DFT results

PtZn [Pmmn] / DFT-r2SCAN / DOS within ~0.4 eV of E_F 0.297 states/eV per atom
Ta4Se7S [Cm] / rev-vdW-DF2 (remark: doubtful: it includes the strain energy of another functional's geometry) / E_form -0.85 eV/atom